First-principles data

Task: estimate the r2SCAN meta-GGA result for SrAu4In (F-43m).
Answer: color coordinate L* 83, colour parameter a* 1, CIELAB b* 12 and CIELAB chroma C* 12

Task: estimate the r2SCAN meta-GGA result for low-temperature phase BiMn (P6$_3$/mmc, no. 194).
Answer: color coordinate L* 76, colour parameter a* -3, CIELAB b* -2 and CIELAB chroma C* 3

Task: estimate the r2SCAN meta-GGA result for tetragonal ZnIr$_4$Sc$_3$ (P4/mmm, no. 123).
Answer: color coordinate L* 76, colour parameter a* 4, CIELAB b* 12 and CIELAB chroma C* 12

Q: What does r2SCAN meta-GGA give for orthorhombic AlSc (Pbam, no. 55)?
A: The color coordinate L* is 79, the colour parameter a* is 1, the CIELAB b* is 0.00 and the CIELAB chroma C* is 1.

Q: What does r2SCAN meta-GGA give for tetragonal AuPd$_4$Ca$_5$ (P4/mmm, no. 123)?
A: The color coordinate L* is 83, the colour parameter a* is 5, the CIELAB b* is 10 and the CIELAB chroma C* is 11.

Q: What does r2SCAN meta-GGA give for orthorhombic ordered CaIn$_{1.5}$Ga$_{0.5}$ (Pmm2, no. 25)?
A: The color coordinate L* is 85, the colour parameter a* is 1, the CIELAB b* is 11 and the CIELAB chroma C* is 11.

Task: estimate the r2SCAN+rVV10 result for In2BiTe (R-3m).
Answer: color coordinate L* 86, colour parameter a* -6, CIELAB b* 7 and CIELAB chroma C* 9

Q: What does r2SCAN meta-GGA give for orthorhombic Ru$_6$NbSc$_5$ (Immm, no. 71)?
A: The color coordinate L* is 75, the colour parameter a* is 0.00, the CIELAB b* is 1 and the CIELAB chroma C* is 1.